* wurtzite aluminum nitride, Ga incorporated on the Al sublattice (GaAl), charge state 0, orientational average: PBEsol (partly with r²SCAN force constants) + T-matrix and Boltzmann transport (remark: the same calculation in r2SCAN missed its lab check) lattice contribution to the thermal conductivity at 300 K with 1 × 10¹⁷ defects per cm³ 312 W m⁻¹ K⁻¹, lattice thermal conductivity at 300 K for a defect concentration of 1 × 10¹⁸ cm⁻³ 308 W m⁻¹ K⁻¹, κ_L at 300 K with 1 × 10¹⁹ defects/cm³ 274 W m⁻¹ K⁻¹, lattice thermal conductivity at 300 K for a defect concentration of 1 × 10²⁰ cm⁻³ 168 W m⁻¹ K⁻¹, phonon heat conductivity for 1 × 10²¹ defects per cubic centimeter at 300 K 64.6 W m⁻¹ K⁻¹